Simulation summary

PBEsol run on monoclinic Al₃P₂Sb (space group Cm) finished: enthalpy of formation = -0.36 eV/atom
HSE06 run on Ag2Pd3Sn2 (space group R3m) finished: calculated bandgap = 0.00 eV